Within HSE06, monoclinic Ta₂Nb₄FeIr (Pm) (fixed Ta₂V₄FeIr cell) is found to have a density of states within about 0.2 eV of the Fermi level of 0.363 states/eV per atom.
tetragonal Lu₅CSe₄ (I4/m) was studied in r2SCAN+SOC, where its density of states within about 0.2 eV of the Fermi level equals 0.411 states/eV per atom.